Calculated properties

Task: estimate the a thermal average over PBEsol's bands (fitted to HSE06's) result for Rb2ScInO4 (Pmma).
Answer: electron conductivity effective mass (HSE06) 0.362 mₑ

Q: What does a thermal average over PBEsol's bands (fitted to HSE06's) give for Na2CdSiO4 (I-42m)?
A: The electron conductivity effective mass (HSE06) is 0.420 mₑ.